According to DFT (r2SCAN), Mg2ZnO3 (space group Immm) has a formation enthalpy of -2.06 eV per atom.
At the hybrid DFT (HSE06) level, NaTlS$_2$ (space group P$\bar{6}$m2) (remark: doubtful: it includes the strain energy of another functional's geometry) shows a formation enthalpy of -0.56 eV per atom.
According to MACE-MPA-0 (machine-learned potential), Rb$_2$LiScCl$_6$ (space group Fm$\bar{3}$m) has a formation enthalpy of -2.16 eV per atom.
At the hybrid DFT (HSE06) level, Ga$_4$Al$_2$BP$_7$ (space group R3m) (remark: doubtful: it includes the strain energy of another functional's geometry) shows a formation enthalpy of -0.45 eV per atom.
At the optPBE-vdW level, La2Pd2PNO2 (space group P4mm) shows a formation enthalpy of -1.70 eV per atom.
At the DFT (LDA) level, BaSrOsH$_6$ (space group F$\bar{4}$3m) shows a formation enthalpy of -0.69 eV per atom.
At the DFT (r2SCAN) level, W8NbMo (space group P-1) shows a formation enthalpy of -0.03 eV per atom.
According to DFT-PBEsol, Cs$_2$Hg$_3$Sn$_2$S$_8$ (space group P$\bar{1}$) has a formation enthalpy of -0.57 eV per atom.